yttrium indium nitride YIn3N4 [Pm-3m, cubic], neutral yttrium vacancy (VY), 32-site supercell, all Δμ = 0 relative to the elemental phases / PBEsol / formation energy 9.61 eV
TiMo3S8 [P-6m2], neutral Mo vacancy (site 1 of 2), 36-atom cell, from the pure elements / rev-vdW-DF2 / formation energy 6.76 eV
NbWS2Se2 [P-6m2, hexagonal], neutral interstitial lithium (Li_i), 24-site supercell, all Δμ = 0 relative to the elemental phases / PBE+D3(BJ) / formation energy -1.84 eV
TiNbSiGe [Cm], neutral Ge vacancy, 32-atom cell, from the pure elements / r2SCAN+SOC (remark: doubtful: it includes the strain energy of another functional's geometry) / formation energy 2.05 eV